Q: What does PBEsol give for MnFePt₂Ni₈ [C2/m]?
A: The E_mix (ref. MnPtNi₄ and FePtNi₄, both Cmmm) is -0.316 meV atom⁻¹, the Voigt-Reuss-Hill Poisson ratio ν_VRH is 0.297, the polycrystalline longitudinal elastic wave velocity v_l is 5.609 km s⁻¹, the polycrystalline shear wave velocity is 3.015 km s⁻¹ and the Debye temperature Θ_D from the average sound velocity is 444.1 K.